Compound & Symmetry & System & Theory & Result & experiment \\
\hline
W$_{2}$Se$_{3}$S & No. 160 & - & r2SCAN & formation energy -0.68 eV/atom & - \\
Ag2MoO4 & Pnnm & - & r2SCAN+rVV10 & density 6.86 g/cm³; energy above competing phases 8 meV/atom; cohesive energy 4.71 eV/atom & Ag2MoO4 (cubic, Fd-3m): density 6.18 g/cm³ (298 K) \\
Na$_{6}$TaSbS$_{8}$ & No. 81 & - & r2SCAN+rVV10 & shear modulus 7 GPa; Young's modulus 19 GPa & - \\
Cs$_{4}$Ni$_{2}$Te$_{5}$S & No. 5 & - & r2SCAN+rVV10 & bulk modulus 19 GPa & - \\
Bi$_{6}$CuZr$_{6}$S$_{19}$Cl$_{5}$ & No. 31 & - & HSE06 & calculated band gap 2.02 eV & - \\
Cu$_{5}$SeS$_{2}$ & No. 36 & - & r2SCAN & calculated band gap 0.00 eV & - \\
Ge$_{11}$TcTe$_{8}$Se$_{4}$ & No. 156 & - & r2SCAN+rVV10 & volume 24.9 Å³/atom & - \\
Y$_{4}$GaN$_{3}$ & No. 194 & neutral Va$_{N}$ & r2SCAN & change of the net moment by a vacancy 0.00 μB & - \\
L21 Co$_{2}$ZrAl (110) surface & - & - & r2SCAN & surface energy 2.22 J/m2 & - \\
MgAsTe2Br & R-3m & - & rev-vdW-DF2 & density 5.17 g/cm³; energy above competing phases 45 meV/atom & - \\
CaO & - & - & r2SCAN+rVV10 & electrons' distance to the next band at their edge 4.76 eV; holes' least distance to the next band, among the states near their edge 0.00 eV; hole mass in the lightest direction 1.39 mₑ; hole mass in the heaviest direction 1.39 mₑ; distance from the holes' edge to the other spin's 0.00 eV; holes' distance to the next band at their edge 0.00 eV & - \\
Ta$_{4}$Ni$_{17}$Te$_{4}$ & No. 99 & - & r2SCAN & mean surface energy of the equilibrium shape 0.58 J/m²; share of the equilibrium shape on its main form of face 77 %; flatness of the equilibrium shape 6.12; elongation of the equilibrium shape 1; sphericity of the equilibrium shape 0.56; formation energy of a 5 nm particle -0.157 eV per atom & - \\
Fe3Al3Si2 & P-1 & (10-1) surface & RPBE & adsorption energy of H by RPBE -0.54 eV; adsorption energy of NH2 by RPBE -0.69 eV; adsorption energy of H less that of NH2 by RPBE 0.15 eV & - \\
Nb$_{4}$GaC$_{3}$ & No. 194 & - & r2SCAN & shear modulus 150 GPa; Young's modulus 370 GPa & - \\
Gd5Lu3O12 & R-3 & - & r2SCAN & density 8.30 g/cm³; energy above competing phases 9 meV/atom; cohesive energy 7.12 eV/atom & - \\
Hf$_{2}$In$_{2}$N & No. 166 & - & r2SCAN & volume 18.7 Å³/atom & - \\